Simulation summary

crystal, symmetry, case, theory, remark, result
cubic TiAuNiAl, F4̄3m, -, GGA-PBEsol, without LO-TO splitting, top zone-centre optical mode 273 cm^-1
tetragonal Na₂ZnSiS₄, I4̄, with the lattice vectors of Na₂ZnSiSe₄, HSE, -, calculated Eg 3.74 eV
trigonal TaVCN, P3̄m1, -, GGA-PBEsol, -, minimum optical phonon frequency ω_min at the Γ point (imaginary modes negative) 96.62 cm^-1; phonon-limited basal-plane resistivity at room temperature 37.61 μΩ cm; phonon-limited resistivity along the c axis at room temperature 78.61 μΩ cm; λe-ph 0.650; electron MFP at room temperature 2.454 nm
Ag2ZnGeTe4, I-42m, -, SCAN, -, calculated Eg 0.00 eV